## N₂H₄* → 2 NH₂* on Ru(0001)
RPBE//rev-vdW-DF2 results
energy barrier for the surface reaction from the adsorbed initial state: 0.29 eV
apparent activation energy relative to the gas-phase reactant: -0.49 eV

## MoO₃(a) → MoO₂(a) + O(a) on the Mo(321) facet
r2SCAN+rVV10//rev-vdW-DF2 results
remark: the same calculation in rev-vdW-DF2 missed its lab check
energy barrier for the surface reaction from the adsorbed initial state: 0.09 eV
apparent activation energy relative to the gas-phase reactant: -7.89 eV